According to HSE06, the (100) surface of ZnNiRhHf (I$\bar{4}$m2, #119) (6.0 Å film) has a work function Φ of 4.1 eV.
At the rSCAN level, Va$_{N}^{0}$ (site 5 of 6) in GaInSc$_4$N$_6$ (Pmm2, #25) (24-atom cell, from the pure elements) (remark: doubtful: it includes the strain energy of another functional's geometry) shows a defect formation enthalpy ΔH$_f$ of 3.4 eV.
According to HSE06, HfPt6Al (P4/mmm) has an average DOS within approximately ±0.4 eV of the Fermi level of 0.389 states/eV per atom.
At the r2SCAN+SOC level, Va$_{Mo}^{0}$ (next to 1 Mo and 7 Ta) in Mo$_3$Ta$_{13}$ (Amm2, #38) (32-atom cell) shows an average DOS within approximately ±0.4 eV of the Fermi level of 1.109 states/eV per atom.
At the r2SCAN level, La$_4$Ba (I4/mmm, #139) shows an E$_{form}$ of 0.1 eV atom⁻¹.
At the PET-OMat-S (machine-learned potential) level, Va$_{S}^{0}$ in Sc$_3$S$_2$ (R$\bar{3}$m, #166) (35-atom cell, Sc-rich) shows a defect formation enthalpy ΔH$_f$ of 0.3 eV.
According to r2SCAN, ordered K$_{0.5}$Na$_{0.5}$NbO$_3$ (P4/mmm, #123) has a cell volume per atom of 13 Å3/atom.
At the LDA level, Cu$_6$Pt$_5$Ni$_3$Co$_2$ (P1, #1) shows an average DOS within approximately ±0.4 eV of the Fermi level of 1.100 states/eV per atom, a spin polarization around the Fermi energy of -33.16 % and a largest single-site spin moment (m$_{max}$) of 1.696 Bohr magnetons.